* KCuS (P6̄m2): PBEsol hole effective mass (harmonic mean over directions) 0.398 m_0, G_Hill 29.06 GPa, Young's modulus E in the Hill approximation 72.60 GPa, elastic tensor component C11 125.4 GPa, elastic tensor component C12 46.86 GPa